First-principles data

formula & symmetry & method & E$_{form}$ [eV per atom] \\
\hline
Cu2HgSiTe2S2 & C2 & r2SCAN & -0.29 \\
BN$_3$Zn$_3$ & P-6, no. 174 & r2SCAN & -0.20 \\
GeNb$_2$O$_7$ & P2$_1$/c, no. 14 & r2SCAN+rVV10 & -2.55 \\
MgCoC & P2/m & r2SCAN & 0.07 \\
HfInPSe$_6$ & C2/m, no. 12 & r2SCAN+rVV10 & -0.72 \\
Ag$_2$GeIn & P2$_1$/m, no. 11 & r2SCAN & -0.01 \\
In$_2$SiTe$_5$ & P-1, no. 2 & r2SCAN+rVV10 & -0.28 \\
ClSV & C2/m, no. 12 & r2SCAN+rVV10 & -1.45 \\
NbO$_2$F (niobium dioxide fluoride) & Pc, no. 7 & r2SCAN & -3.07 \\
SrCu3SbO5 & C2/m & r2SCAN & -1.38 \\
Pt3Zn5Sn2 & P-6m2 & r2SCAN & -0.47 \\
Re2MnB & Cmcm & PBEsol & -0.21 \\
SrCrSnAs2 & Pbcm & r2SCAN & -0.52 \\
CoRhSr & P4/nmm, no. 129 & r2SCAN & -0.02 \\
ordered In$_{0.25}$Ga$_{0.75}$Sb & C2, no. 5 & r2SCAN+rVV10 & -0.20 \\
CrGaMoTe$_4$ & P3, no. 143 & r2SCAN+rVV10 & -0.28 \\
Ge$_3$N$_5$Y & C2, no. 5 & r2SCAN & -0.50 \\
D022 CrNi$_3$ & - & r2SCAN & 0.02 \\
C$_4$Hf$_5$O & C2/m, no. 12 & r2SCAN & -1.47 \\
Ti$_2$S$_3$ (dititanium trisulfide) & Cmc2$_1$, no. 36 & r2SCAN+rVV10 & -1.63 \\
K3SrF5 & Cmcm & r2SCAN & -3.29 \\
O$_6$RuY$_2$ & P2$_1$2$_1$2$_1$, no. 19 & r2SCAN & -2.57 \\
BiMnF6 & P-1 & r2SCAN+U+rVV10 & -2.67 \\
Cu$_3$RuSi$_3$ & P2$_1$/m, no. 11 & r2SCAN & -0.19 \\
Co$_3$SiY & Imma, no. 74 & r2SCAN & -0.29 \\
Li3Sc5W12Si16 & P1 & PBEsol & -0.51 \\
LaLuTe$_3$ & Pnma, no. 62 & r2SCAN+rVV10 & -1.72 \\
ZnCoFe4O8 & F-43m & r2SCAN+U & -1.65 \\
ZnAl$_2$Te$_4$ (zinc aluminum telluride) & I-4, no. 82 & r2SCAN+rVV10 & -0.55 \\
BaN$_4$Ti$_2$Zn & Pc, no. 7 & r2SCAN & -1.29 \\
TiTa2AgZnSn2Ge & C2 & r2SCAN & -0.15 \\
BaTl₂GeTe₄ & I4̄2m & r2SCAN & -0.71 \\